tetragonal Y$_{2}$ScZn (space group P4mm, no. 99) / DFT-LDA / average DOS within approximately ±0.4 eV of the Fermi level: 1.313 states/eV per atom
triclinic Y$_{3}$Rh$_{4}$In$_{7}$ (space group P-1, no. 2), neutral vacancy on the rhodium sublattice (9-fold site), cell size N$_{atoms}$ = 28 / HSE12 / average DOS within approximately ±0.4 eV of the Fermi level: 0.380 states/eV per atom
Bi3Se4 (space group R-3m), Ge substituting for Bi (site 2 of 2), 1 in 12 / rVV10 (remark: doubtful) / substitution energy: -0.1 eV
cubic NbGe (space group P2$_{1}$3, no. 198), (001) slab, 7.6-Å-thick slab / DFT-LDA (remark: doubtful: it includes the strain energy of another functional's geometry) / surface energy γ: 2.0 J m⁻²
RhIn5 (space group Pmma), Pb substituting for In (site 2 of 4), 1 in 20 / vdW-DF-cx / average DOS within approximately ±0.4 eV of the Fermi level: 0.369 states/eV per atom
orthorhombic TaTi$_{3}$Nb$_{10}$Pd$_{2}$ (space group Pmmm, no. 47) / PET-MAD-S 1.6 (machine-learned potential) / transverse elastic wave velocity in the polycrystal: 1.990 km/s / θ$_{D}$^el: 258.6 K
orthorhombic Hg$_{2}$ZnS$_{3}$ (space group Cmc2$_{1}$, no. 36) / optB88-vdW (remark: doubtful: the gap is so narrow that the bands may be inverted) / electron effective mass: 0.03 m_0
tetragonal ScRhGa$_{5}$ (space group P4/mmm, no. 123), neutral vacancy on the rhodium sublattice, cell size N$_{atoms}$ = 28 / GGA-PBEsol / average DOS within approximately ±0.4 eV of the Fermi level: 0.345 states/eV per atom